Task: estimate the HSE result for Ru2O2F5 in P-1.
Answer: calculated least direct gap 1.23 eV